First-principles data

Ru(0001) (clean), band of the bend of SiH bonded to three Ru (the higher in wavenumber of 2 such; one mode per cell) at the reacting site after the step SiH3(NiPr2) → SiH3* + NiPr2*, 1.0 nm² cell
functional: r2SCAN+rVV10
remark: such values missed their lab check in r2SCAN+rVV10; the product may have lower forms
ω_harm: 616 1/cm
harmonic vibrational frequency upon H-to-D isotopic substitution: 456 1/cm

diamond (carbon), Vac_C–Al_C center, charge 0, spin 1/2, about Cs symmetry, nucleus: Al with 6 C at 1.98 to 2.06 Å, part of the defect, 2.06 Å from the atom with the most spin
functional: r2SCAN on HSE06 geometries
e²qQ/h of ²⁷Al: 2.25 MHz
site spin magnetisation (Voronoi-cell integration): 0.020 electrons

a-GaZnO (Ga:Zn = 2:1), O atom (bonded to 3 Ga at 1.83 to 1.98 Å), defect-free, quenched sample 5
functional: LAK on r2SCAN geometries
remark: such values missed their lab check; a learned potential made the glass
¹⁷O C_Q: 4.24 MHz

Ge (germanium) [No. 227], brittle cleavage along a (111) sheet of P solutes occupying Ge lattice sites, 1.79 P per nm² or 1 per 4 primitive cells of the plane, neutral cell, cut between atomic planes 2.46 Å apart
functional: DFT (r2SCAN)
remark: not checked against measurements; less certain, as the guest may lift the face's reconstruction
change in relaxed work of separation per P atom (bulk-to-surface segregation energy, negative if embrittling): -1.30 eV
change in relaxed work of separation ΔW_sep/W_sep,0 relative to the pure crystal: -16.0 %
ideal work of separation to form two relaxed surfaces: 1.956 J m⁻²

antiferrodistortive strontium titanate, H_i–Al_Ti center, charge 0, C1 but nearly Cs symmetry, local vibrational mode: the 2nd highest of 3, a bend or wag of H across its bond to O
functional: HSE06 at r2SCAN's lattice
remark: the perfect host has unstable modes in r2SCAN
harmonic vibrational wavenumber: 979 1/cm

W_5 on clean IrO2(110), lowest flat-lying form
functional: r2SCAN+rVV10
remark: the thin slab distorts
shortest W-W distance in the cluster: 2.40 Å
d_min(O_surf): 1.93 Å
Σq_Bader over the cluster atoms: 4.42 e
net spin magnetisation of the cluster by Hirshfeld partitioning: 1.4 μ_B
E_adh (vs. isolated cluster at its as-adsorbed geometry, positive if bound): 21.41 eV

gaseous GaBr2, name: gallium dibromide
functional: binary-encounter-Bethe (BEB) theory on G0W0 levels//ωB97X-D3(BJ)
remark: not checked against measurements
total electron impact ionisation cross-section at 10 eV: 0.112 Å²
total electron impact ionisation cross-section at 12 eV: 0.771 Å²
total electron impact ionisation cross-section at 15 eV: 2.90 Å²
total electron impact ionisation cross-section at 20 eV: 5.93 Å²
total electron impact ionisation cross-section at 30 eV: 9.31 Å²
total electron impact ionisation cross-section at 50 eV: 11.5 Å²

InGaZnO4 (IGZO) [No. 10], Zn_Ga–Li_Zn center, Ga and Zn ordered in rows, charge +1, spin 3/2, about C1 symmetry, nucleus: Zn with 4 O at 1.94 to 1.98 Å, 6.26 Å from the atom with the most spin
functional: PBEsol on HSE06 geometries
CQ(⁶⁷Zn): -6.42 MHz
site spin magnetisation (Voronoi-cell integration): 0.042 electrons

wurtzite GaN [P63mc], B on Ga's site next to a vacancy of N, charge +3, Cs symmetry, local vibrational mode: the 3rd highest of 9, mostly of atoms other than the defect's B
functional: DFT (r2SCAN)
harmonic vibrational wavenumber: 815 1/cm

sphalerite zinc telluride, Cu_Zn defect, net spin 1 μB at charge 0 and 0 μB at charge -1
functional: DFT (r2SCAN)
remark: depends on the cell's size; from an extrapolated curve; such barriers missed their lab check, and real ones can be far lower
classical barrier to hole trapping by the defect in charge state -1, from configuration-coordinate curves: 0.09 eV

wurtzite InN [P63mc], Cd on In's site
functional: DD-RSH-CAM
remark: a charge may not be stable; a further charge may be stable; this method missed its lab check
lowest stable defect charge state: -1 e

a-GaZnO (Ga:Zn = 1:2), 24 Ga atoms, defect-free, quenched sample 4
functional: DFT (r2SCAN)
remark: not checked against measurements; a learned potential made the glass
σ of the initial-state Ga 1s CLS over atoms: 0.26 eV
most negative initial-state Ga 1s XPS chemical shift from the mean binding energy: -0.38 eV
highest initial-state Ga 1s binding energy minus the mean for the same atoms: 0.49 eV

PbZrO3 (lead zirconate) [No. 55], Gd_Pb defect, on the 4h site with 8 O neighbours at a mean 2.73 Å
functional: r2SCAN with HSE06 band edges
remark: this method missed its lab check
lowest stable defect charge state: -1 e

adsorbed CH2N on Al-terminated NiAl(100)
functional: RPBE//rev-vdW-DF2
remark: the same calculation in rev-vdW-DF2 missed its lab check
formation energy w.r.t. CH4(g) + NH3(g) + H2(g): 1.17 eV

amorphous porous organosilicate (SiCOH) with a 2:3 molar ratio of methyl groups to silicon (Si27C18O45H54 structural model), reaction Si-CH3 + CH3OH → Si-OCH3 + CH4 of one molecule with one Si-CH3 bond, at one 1.84 Å bond picked for a low transition state, with the attacked Si bonded to 3 O and 1 C, and the leaving C to 3 H and 1 Si at angles of 110°, 111° and 111° to the bond, with the molecule beside it, before it reacts
functional: r2SCAN+rVV10
remark: the glass is a bond-switching model
distance between the attacked Si and the leaving C: 1.84 Å
r(Si_attacked–O_molecule): 5.10 Å
d(O_molecule–H_transferred): 0.97 Å
interatomic distance between the departing C and the migrating H: 4.21 Å

YSi (yttrium monosilicide) [No. 63], Y randomly substituted for Si, 6.2 per 100 lattice sites, or 12% of the Si sites
functional: r2SCAN on PBEsol geometries
approximate percentage of the projected density of states at EF on Y atoms: 92 %
approximate percentage of the projected density of states at EF on Si atoms: 8 %

gaseous GeF4(PH3), name: tetrafluoro(phosphine)germanium
functional: binary-encounter-Bethe (BEB) theory on Hartree-Fock orbitals with an ωB97M-V threshold
remark: this method missed its lab check
maximum total electron ionization cross section σ_max: 9.84 Å²

CrSi2 (chromium disilicide) [No. 180], C40 structure, in tension along [10-10], other stresses relaxed
functional: DFT (r2SCAN)
lateral strain ε_lat parallel to [-12-10] at 15% axial extension: -1.9 %
lateral strain ε_lat parallel to [-12-10] at 16.2% axial extension: -2.1 %
lateral strain ε_lat parallel to [-12-10] at 17.5% axial extension: -2.2 %

cubic rocksalt (B1) GaN with calcium and niobium substituting 16.7% and 8.33% of the cations, respectively, stress-free, one quasi-random Ga36Ca8Nb4N48 cell
functional: HSE06 on r2SCAN+rVV10 geometries
remark: not checked against measurements
VBO vs. wurtzite phase, anion-site alignment: -0.13 eV
shift of the conduction band minimum from its wurtzite-phase value, referenced to the anions: 0.13 eV

a-In–Ga–Zn–O with cation ratio In:Ga:Zn = 3:2:1, O atom (bonded to 3 In; 3.96 Å from the defect) at interstitial H (charge -1; as H on metal; nearest metals Ga at 1.5 Å, In at 2.3 Å, Ga at 3.4 Å, Ga at 3.7 Å and Zn at 3.8 Å)
functional: HSE06 on r2SCAN geometries
remark: such values missed their lab check; a learned potential made the glass; usually not the lowest form at this charge; includes a lasting rearrangement of the glass
¹⁷O C_Q: 6.71 MHz

the reaction CF2C(O)CC(CF2)O* → CF2C(O)CC(CF)O* + F* on Al/Cu-terminated η2-CuAl(001) (axes b < c < a)
functional: r2SCAN+rVV10//rev-vdW-DF2
remark: not checked against measurements
energy of reaction with all species adsorbed separately: -1.50 eV

aqueous cleavage of the Si-O bond of SiF-O at a corner of the cube Si8O12, whose other corners bear H (a cluster model of SiO2) by water, 3 further explicit waters, in pure water, an alternative to the lowest path found, associative path
functional: LC-ωPBE-D3(BJ)/SMD//B3LYP-D4
remark: this method missed its lab check
Gibbs energy of activation at 25 °C taken as the largest increase from the reactants or any preceding minimum: 63.7 kJ mol⁻¹

monoclinic ZrO2 [P21/c], Ti on Zr's site next to a vacancy of O, charge +1, spin 1/2, on the O site with 3 Zr at a mean 2.09 Å, about C1 symmetry, nucleus: Ti with 6 O at 1.95 to 2.33 Å, part of the defect and with the most spin
functional: hybrid DFT (HSE06)
remark: not checked against measurements
⁴⁷Ti QCC: -39.5 MHz
quadrupole asymmetry parameter: 0.69

quartz (silica) [No. 154], O_i–Zr_Si center, net spin 1 μB at charge +1 and 0 μB at charge 0
functional: DD-r2SCAN + one-dimensional multiphonon theory with HSE06 coupling
remark: it has rearranged away from the named sites; one vibration describes it poorly; such values missed their lab check badly, and real capture can be far faster
hole-capture cross section of the 0 charge state at room temperature, direct multiphonon process: 9.1e-18 cm²